Within r2SCAN+rVV10, the Pt(111)/Pca2_1-Hf0.5Zr0.5O2(111)/Pt(111) junction in short circuit (6 cation planes thick, ordered alloy, fcc Pt strained to fit the film, abrupt single-domain model, polarization counted from cubic fluorite, with 1/2 O removed and 1/2 N added for each outermost cation at its top interface, polarized toward the top interface, at the interface that the polarization points away from) (remark: not checked against measurements; an electrode reconstructed) is found to have an O(film)–Pt(electrode) contacts per unit interface area of 6.6 per nm², a shortest contact distance between film O and electrode Pt atoms of 2.01 angstrom, an interatomic distance averaged over O(film)···Pt(electrode) contacts of 2.11 angstrom, a Hf(film)–Pt(electrode) contacts per unit interface area of 15.5 per nm², a shortest contact distance between film Hf and electrode Pt atoms of 3.03 angstrom and an interatomic distance averaged over Hf(film)···Pt(electrode) contacts of 3.49 angstrom.